{"formula": "monoclinic WMoO4", "sg": "Cm", "case": "at 4.5 GPa", "xc": "r²SCAN", "orientationally averaged effective hole mass (harmonic average) [m_0]": 0.424}
{"formula": "MoSe2", "case": "free-standing 2D crystal, +1.5% biaxial strain in its plane", "xc": "PBE", "conduction band minimum below the vacuum level [eV]": 4.1}
{"formula": "trigonal HgZnSeTe", "sg": "P3m1", "case": "on the lattice of CdZnSeTe", "xc": "SevenNet-l3i5 (machine-learned potential)", "remark": "without LO-TO splitting", "highest-frequency Γ mode without LO–TO splitting [cm^-1]": 168}
{"formula": "trigonal Cu2GaAlO4", "sg": "P-3m1", "case": "-1% uniaxial strain along [0001]", "xc": "PBEsol", "strain energy Es [meV per atom]": 1.636, "stress along the uniaxial loading direction (positive for tension) [GPa]": -4.848}